(010) HfWO4 surface [No. 65], 13.9 Å slab; WC (remark: doubtful: it includes the strain energy of another functional's geometry); E_surf 0.97 J m-2
wurtzite CdS [P63mc], (10-10) surface, 7.3 Å film; PBE; E_surf 0.31 J m-2
(0001) K3P surface [No. 194], 4.9 Å slab; PET-OMat-S (machine-learned potential); E_surf 0.20 J m-2
(110) δ′-Ti2N surface, 5.8 Å slab; PET-OMat-S (machine-learned potential); E_surf 2.53 J m-2
(0001) Pt2Al3 surface [No. 164], 5.2 Å slab; EAM (force field); E_surf 0.87 J m-2
(100) NbAs surface [No. 109], 3.4 Å slab; PBE (remark: doubtful: it includes the strain energy of another functional's geometry); E_surf 1.68 J m-2
(110) TiNbGe4 surface [No. 22], 4.4 Å slab; PBE; E_surf 1.06 J m-2
MnP-type PdSi [Pnma], (001) surface, 15.2 Å film; SevenNet-0 (machine-learned potential); E_surf 1.13 J m-2
(010) HfMoAs4 surface [No. 8], 8.4 Å slab; r2SCAN (remark: doubtful: it includes the strain energy of another functional's geometry); E_surf 1.55 J m-2
(010) beta-Ga2Se3 surface [No. 9], 12.0 Å slab; r2SCAN+D3(BJ) (remark: doubtful: it includes the strain energy of another functional's geometry); E_surf 0.48 J m-2
(10-10) PtCu5 surface [No. 164], 9.0 Å slab; PBEsol; E_surf 1.81 J m-2
(11-20) NiFe surface [No. 166], 4.9 Å slab; PBE (remark: doubtful: it includes the strain energy of another functional's geometry); E_surf 2.62 J m-2
(010) α-CV2 surface, 5.7 Å slab; PBE; E_surf 3.35 J m-2
(10-10) RuIr surface [No. 164], 9.4 Å slab; r2SCAN; E_surf 3.02 J m-2
(110) Cu surface [No. 225], 7.6 Å slab; PBEsol; E_surf 1.90 J m-2; vs experiment: Cu (Fm-3m): mean surface energy = 1.7 J/m² (solid-vapor)
TiHfCN [R3m], (11-20) surface, 4.7 Å film; PET-OMAD-S (machine-learned potential); E_surf 3.52 J m-2
(110) HP3-SiS2 surface, 17.1 Å slab; LDA; E_surf 0.82 J m-2
(110) FeTi2S4 surface [No. 12], 9.5 Å slab; PET-OMat-S (machine-learned potential); E_surf 0.70 J m-2
(10-10) WZ AlAs surface, 17.4 Å slab; PBE (remark: doubtful: it includes the strain energy of another functional's geometry); E_surf 0.67 J m-2
(10-11) alpha-Zr surface [No. 194], 14.8 Å slab; r2SCAN (remark: doubtful: it includes the strain energy of another functional's geometry); E_surf 1.71 J m-2; vs experiment: Zr (α (hcp), P63/mmc): mean surface energy = 1.9 J/m²
(110) Si3C2Ge surface [No. 20], 4.5 Å slab; PBE (remark: doubtful: it includes the strain energy of another functional's geometry); E_surf 1.18 J m-2
W2CoB2 [Immm], (100) surface, 4.7 Å film; PBE (remark: doubtful: it includes the strain energy of another functional's geometry); E_surf 4.19 J m-2
(010) NaAgH2F4 surface [No. 12], 3.5 Å slab; SevenNet-0 (machine-learned potential); E_surf 0.17 J m-2
(100) Be3Ni surface [No. 139], 6.3 Å slab; PET-OMat-S (machine-learned potential); E_surf 2.33 J m-2
(110) K2BrI surface [No. 123], 11.9 Å slab; PET-OMAD-S+D3(BJ) (machine-learned potential); E_surf 0.32 J m-2
(010) Ni2GeSi surface [No. 26], 5.6 Å slab; PET-OMat-S (machine-learned potential); E_surf 1.79 J m-2
CdZnSe2 [Pmc21], (010) surface, 21.6 Å film; LDA; E_surf 0.43 J m-2
(11-20) GaAlP2 surface [No. 156], 7.7 Å slab; SevenNet-0+D3(BJ) (machine-learned potential); E_surf 0.99 J m-2
(100) TaNbAsP surface [No. 44], 8.4 Å slab; PET-MAD-S 1.6 (machine-learned potential); E_surf 2.54 J m-2
(100) Pb6S5Se surface [No. 12], 19.2 Å slab; PBE; E_surf 0.36 J m-2
(101) Th2Al surface [No. 140], 6.7 Å slab; r2SCAN+SOC (remark: doubtful: it includes the strain energy of another functional's geometry); E_surf 1.33 J m-2
MnCu2 [P-3m1], (0001) surface, 18.7 Å film; MACE-MPA-0 (machine-learned potential); E_surf 1.35 J m-2